Computed values

| compound | case | method | remark | result |
|---|---|---|---|---|
| free-standing (100) slab of antipolar orthorhombic (Pbca) Hf$_{0.5}$Zr$_{0.5}$O$_{2}$ with 2 cation layers | indices defined for lattice constants 10.0, 5.2, 5.1 Å, hafnium and zirconium occupying alternate planes, nothing adsorbed | LDA on r2SCAN+rVV10 geometries | not checked against measurements | E$_{surf}$ (mean of both faces) 1.88 J m⁻²; relative energy ΔE referenced to monoclinic P21/c bulk 1586.5 meV per cation; polymorph energy of the bulk from which the slab was cut, measured from the monoclinic (P21/c) bulk 26.8 meV per cation; magnitude of the vacuum-level step across the film 0.00 eV |
| a free-standing (001) film of 6 cation layers cut from polar orthorhombic (Pca21) HfO2 | polar axis c, with 1 × (OH⁻ added on the positive face and H⁺ added on the negative face) per 26 Å² cell | r2SCAN+rVV10 | not checked against measurements | E$_{surf}$ (mean of both faces, relative to the crystal and free H2O at 0 K) 1.56 J m⁻²; energy with respect to the bulk monoclinic (P21/c) phase and isolated H$_{2}$O at 0 K 471.3 meV per cation; polymorph energy of the bulk from which the slab was cut, measured from the monoclinic (P21/c) bulk 44.8 meV per cation |
| M-phase (P21/c) ZrO$_{2}$ (111) film with 5 layers of metal ions and vacuum on both sides | 2×1 lateral cell, bare surfaces | r2SCAN on r2SCAN+rVV10 geometries | not checked against measurements | E$_{surf}$ (mean of both faces) 1.34 J m⁻²; relative energy ΔE referenced to monoclinic P21/c bulk 413.2 meV per cation; magnitude of the vacuum-level step across the film 0.00 eV |